We ran PBE on AlCo2LiO4 (#12) and found that its magnetic moment is 0.75 μB/atom. We ran PBE+U on Bi3CrGd (#57) and found that its magnetic moment is 0.85 μB/atom. When Co (Fm-3m) is calculated with AM05, the magnetic moment is 1.63 μB/atom. Experiment gives Co (Fm-3m) a saturation moment per atom of 1.7 μB (fcc, approximate value). When V2SSeTe2 (P3m1) (on the lattice of Mo2SSeTe2) is calculated with PBE+D3(BJ), the magnetic moment is 0.29 μB/atom.